Computed values

| crystal | symmetry | case | method | result |
|---|---|---|---|---|
| Li2O2 (lithium peroxide) | P-62m, #189 | Cl(O) center, Wyckoff 2e, x = 0, y = 0, z = 0.31, equilibrated with the competing phases the compound would decompose into | r2SCAN with HSE06 band edges | ΔEf(q = +1) with the Fermi energy at the VBM 1.93 eV; ΔEf(q = 0) with the Fermi energy at the VBM 2.96 eV; ΔEf(q = -1) with the Fermi energy at the VBM 4.50 eV |
| As2 Be1 | C2/c, #15 | Si(As) center, 8f (0.24, 0.31, 0.25), growth conditions giving the lowest defect formation energy | r2SCAN with HSE06 band edges | ΔEf(q = 0) with the Fermi energy at the VBM 1.55 eV; ΔEf(q = -1) with the Fermi energy at the VBM 1.58 eV |